Computed values

formula & symmetry & theory & volume [Å³/atom] \\
\hline
cubic OsO$_3$ (osmium(VI) oxide) & Pm$\bar{3}$m & GGA-PBE & 13 \\
InGaAsBi & Pmm2 & PET-OMAD-S (machine-learned potential) & 30 \\